## SrAl2C2 (P-3m1)
DFT-HSE06 results
electronic part of the relative permittivity (ε_el): 8.01
optical refractive index: 2.83
optical anisotropy Δn: 0.152
below-gap reflectance: 0.228
electronic contribution to the polarizability: 11.8 Å³ per formula unit

## phenacite (Be2SiO4)
DFT-r2SCAN results
electronic part of the relative permittivity (ε_el): 2.74
ionic permittivity: 3.19
optical refractive index: 1.66
optical anisotropy Δn: 0.014
below-gap reflectance: 0.061
electronic contribution to the polarizability: 5.40 Å³ per formula unit
measured: refractive index 1.66 (phenakite, at 589 nm, mean index), size of the birefringence 0.016 (phenakite, single crystal, at 589 nm)

## KYTe2O6 (Pnma)
DFT-HSE06 results
electronic part of the relative permittivity (ε_el): 3.20
optical refractive index: 1.79
optical anisotropy Δn: 0.080
below-gap reflectance: 0.080
electronic contribution to the polarizability: 17.8 Å³ per formula unit

## SrOHCl (P6_3mc)
DFT-r2SCAN results
electronic part of the relative permittivity (ε_el): 2.63
ionic permittivity: 3.67
optical refractive index: 1.62
optical anisotropy Δn: 0.019
below-gap reflectance: 0.056
electronic contribution to the polarizability: 6.25 Å³ per formula unit